DFT results

Q: What does HSE06 give for an As-vacancy complex (As_Si–V_Si) in elemental silicon (in its lowest form at each charge) (remark: the spin is unsure)?
A: The defect level E(0/-1) − Ev, hydrostatic strain with ΔV/V₀ = -1.5% is 0.728 eV, the defect level E(0/-1) − Ev, hydrostatic strain with ΔV/V₀ = +1.5% is 0.863 eV, the charge transition level ε(0/-1) relative to the VBM at +2% biaxial strain in the (001) plane, most favorable defect orientation is 0.679 eV and the (0/-1) charge transition level above the VBM at +1% strain under uniaxial stress along [110], most favorable defect orientation is 0.768 eV.

Q: What does HSE06 give for a Ru interstitial in m-hafnium(IV) oxide (in its lowest form at each charge) (remark: the spin is unsure; the supercell may bias an open shell's anisotropy; not checked against measurements)?
A: The defect level E(+2/+1) − Ev, hydrostatic strain with ΔV/V₀ = -1.5% is 2.694 eV, the defect level E(+2/+1) − Ev, hydrostatic strain with ΔV/V₀ = +1.5% is 2.723 eV, the CTL (+2/+1) referenced to the valence band edge, -2% in-plane biaxial strain on (001) is 2.729 eV, the CTL (+2/+1) referenced to the valence band edge, +2% in-plane biaxial strain on (001) is 2.725 eV, the thermodynamic transition level ε(+2/+1) relative to the valence band maximum, uniaxial stress along [100] giving -1% strain is 2.735 eV and the thermodynamic transition level ε(+2/+1) relative to the valence band maximum, uniaxial stress along [100] giving +1% strain is 2.665 eV.